First-principles data

HSE06 hybrid DFT gives Cd6HfO8 (Fm-3m) a calculated smallest direct gap of 1.559 eV, a harmonic average of the effective mass of holes over crystal directions of 0.810 m₀, a VRH shear modulus G of 47.11 GPa, a Young's modulus (Voigt–Reuss–Hill average) of 125.7 GPa, an elastic tensor component C11 of 179.7 GPa and an elastic tensor component C12 of 99.62 GPa.

PBEsol+D3(BJ) gives MgHgZnSe3 (P3m1, No. 156) an atomic volume of 25.0 Å³/atom.

DFT (PBEsol) gives Hf2TiZr6Ag3 (Cmmm, No. 65) (biaxial ε∥ = +1.5%, (001) plane) a lowest ω_opt(Γ) (< 0 if imaginary) of 80.24 cm^-1.

PET-MAD-S 1.6+D3(BJ) (machine-learned potential) predicts that C2I4S2 (P21/c) has an enthalpy of formation of 0.28 eV per atom.

SCAN gives CsYSe2 (P-3m1, No. 164) an effective mass of electrons of 0.51 m₀.

HISS predicts that Sc2CuAgSe4 (Cm, No. 8) (external pressure of 3 GPa) has a calculated electronic band gap of 2.06 eV.

r2SCAN meta-GGA predicts that Ga4AlP4As (Imm2) (+1.6% biaxial strain in the (010) plane) (remark: without LO-TO splitting) has a highest optical phonon frequency at Γ of 447 cm^-1.

PBEsol+DMFT predicts that Co2HfSi2 (I4/mmm) (-0.75% biaxial strain in the (100) plane) has a largest persistent d-electron local moment in the paramagnet of 0.131 μB, a maximum equal-time d-shell moment of 1.344 μB and a quasiparticle mass enhancement 1/Z of 1.242.

PET-OMat-S (machine-learned potential) gives Li5PS (P4/mmm) a lowest ω_opt(Γ) (< 0 if imaginary) of 159.7 cm^-1.

vdW-DF-cx gives In2GeTe (I-42d, No. 122) (biaxial ε∥ = +0.8%, (001) plane) an atomic volume of 33.6 Å³/atom.

HSE06 hybrid DFT predicts that NiSn (P63/mmc, No. 194) has a N(E) within ~0.2 eV of EF of 0.387 states/eV per atom and a Fermi velocity averaged over the Fermi surface of 9.611 10⁵ m/s.

r²SCAN+D3(BJ) gives Zr3TiS8 (R-3m) (at 8 GPa) a lowest ω_opt(Γ) (< 0 if imaginary) of 48.04 cm^-1.